Calculated properties

r2SCAN run on SrW2O6 (strontium tungsten oxide) in P4/mmm finished: volumetric mass density = 7.78 g/cm³, atomization energy per atom = 6.45 eV/atom, N(EF) = 0.275 per eV per atom
r2SCAN run on NbMoSn2 intermetallic in Cmmm finished: volumetric mass density = 6.91 g/cm³, energy above the convex hull of competing phases = 67 meV/atom, atomization energy per atom = 4.67 eV/atom, N(EF) = 0.35 per eV per atom
r2SCAN+rVV10 run on Cs2KAs (cesium potassium arsenide) in P63/mmc finished: volumetric mass density = 3.68 g/cm³, atomization energy per atom = 1.86 eV/atom
r2SCAN run on MgAl3O in P4/nmm finished: volumetric mass density = 2.88 g/cm³, energy above the convex hull of competing phases = 104 meV/atom, atomization energy per atom = 4.15 eV/atom, N(EF) = 0.24 per eV per atom
r2SCAN+rVV10 run on V3PdSb3 in C2/m finished: volumetric mass density = 7.76 g/cm³, energy above the convex hull of competing phases = 63 meV/atom, atomization energy per atom = 4.21 eV/atom, N(EF) = 0.43 per eV per atom
r2SCAN run on Li3Ba3BeB23 (lithium barium beryllium boride) in P4mm finished: volumetric mass density = 3.61 g/cm³, atomization energy per atom = 5.59 eV/atom, N(EF) = 0.125 per eV per atom
r2SCAN run on LiY intermetallic in P63/mmc finished: volumetric mass density = 3.06 g/cm³, energy above the convex hull of competing phases = 172 meV/atom, atomization energy per atom = 2.68 eV/atom, N(EF) = 1.07 per eV per atom
r2SCAN+rVV10 run on Mg2Ti2Se5 in P1 finished: volumetric mass density = 4.82 g/cm³, energy above the convex hull of competing phases = 49 meV/atom, atomization energy per atom = 4.36 eV/atom, N(EF) = 0.09 per eV per atom